First-principles data

With harmonic transition-state theory on optB88-vdW//rev-vdW-DF2, we obtain for the reaction SiH(CH3)3* → SiH(CH3)2* + CH3* on Ru(0001) precovered with 11.8 F per nm² (1.02 nm² cell) (remark: the same calculation in rev-vdW-DF2 missed its lab check on clean surfaces' barriers; only an estimate, as no saddle converged; may be too fast, as any rise to the separated fragments isn't counted) a log10 of the forward rate constant in s⁻¹ (200 °C) of -10.4, a log10 of the forward rate constant in s⁻¹ (300 °C) of -6.6, a log10 of the forward rate constant in s⁻¹ (400 °C) of -4.0 and a log10 of the reaction probability per collision from the gas (300 °C, if the layer doesn't block it) of -15.2.